Simulation summary

reaction C6H6* → cyclo[CCHCHCHCHCH]* + H* on Si/Ti-terminated Ti5Si3(0001) by optB88-vdW//rev-vdW-DF2 (remark: the same calculation in rev-vdW-DF2 missed its lab check; the program warned about an electronic state) -> activation barrier relative to the adsorbed reactant 1.10 eV, ETS relative to the gas-phase reactant -0.70 eV
low-density a-InGaZnO4 model with ρ = 4.75 g·cm⁻³, Zn atom (bonded to 4 O; 2.40 Å from the defect) at two interstitial H from a split H2 (charge 0; as one H on metal and a hydroxyl; the metals nearest to either H are In at 1.7 Å, Zn at 2.4 Å, Zn at 2.4 Å, In at 2.8 Å and Zn at 3.4 Å) by LAK on r2SCAN geometries (remark: such values missed their lab check; a learned potential made the glass; the structure isn't a minimum in HSE06; the sign means little, as η is near 1) -> ⁶⁷Zn quadrupole coupling constant (C_Q) -14.8 MHz
an intermediate of the gas-phase ligand exchange In(C2H5)2Cl + Zn(C2H5)2 → In(C2H5)3 + Zn(C2H5)Cl, singlet, with both the old and the new bonds, off the path by PBE0-D3(BJ)//ωB97X-D3(BJ) (remark: not checked against measurements) -> enthalpy relative to the separated reactants at 298 K -58.0 kJ/mol
O penetration TS at CoSi2(110) (Co/Si-terminated), Γ_O = 9.9 nm⁻² (8 atoms per cell), only the most weakly bound adatom displaced, between the most stable site 0–2.15 Å deep and the most stable site 2.15–4.3 Å deep by rev-vdW-DF2 -> maximal host-lattice displacement u_max produced jointly by all O atoms in the cell 1.00 Å, substrate deformation energy per supercell caused by all its O atoms 6.05 eV
interfacial diffusion of S at the Cu(111)/TaN(0001) coincidence interface with N-terminated WC-type TaN, domain-matched at 4:3 surface unit cells, 30° twist, TaN carrying strains of -0.6% and -0.6% by PBEsol (remark: the same calculation in r2SCAN missed its lab check; an idealized interface) -> Em of the substitutional S–Cu vacancy pair along [-101] 0.89 eV, Em of the substitutional S–Cu vacancy pair along [1-21] 0.89 eV
amorphous In-Ga-Zn oxide (In:Ga:Zn = 4:1:1), In atom (bonded to 6 O; 3.59 Å from the defect) at interstitial H (charge -1; as H on metal; nearest metals In at 1.8 Å, In at 2.1 Å, Zn at 3.0 Å, In at 3.1 Å and In at 3.4 Å) by r²SCAN (remark: such values missed their lab check, which had only other elements; a learned potential made the glass; usually not the lowest form at this charge) -> QCC C_Q for In-115 -201 MHz, quadrupolar asymmetry parameter ηQ 0.79
α-cristobalite SiO2(101) with 4.9 Si-H groups per nm², reacted O3 (split into OH (with H from the slab, on Si) and HO2 (with H from the slab, on Si)), adsorbed at an areal density of 0.61/nm² by r2SCAN on r2SCAN+rVV10 geometries (remark: other products may be lower) -> adsorbate-induced vacuum level shift relative to the adsorbate-free surface 0.13 eV
CaF2 (space group Fm-3m), Y on Ca's site next to a vacancy of Ca, in its lowest form at each charge by HSEsol (remark: not checked against measurements) -> Ω_rel at q = 0 5.5 Å³